We ran DFT (PBEsol) on the neutral point defect V_Zr (site 3 of 3) in C3Sn2Zr5 (No. 2) (30-atom cell) and found that its electronic density of states near the Fermi level (within about 0.4 eV) is 0.338 states/eV per atom.